1. Y6MnSn2, thin (10-10)-oriented layer, ~14 Å thick, indexed on the ordered crystal's axes, outermost Sn replaced by Pb: HSE12 theoretical VBM–CBM gap 0.00 eV
2. K2MnSe2 in Ibam, no. 72, neutral point defect K_i, 30-atom simulation cell: DFT-LDA (remark: not the ground state) net spin magnetic moment per cell 29 μB, largest local spin magnetic moment μ_spin 4.347 μB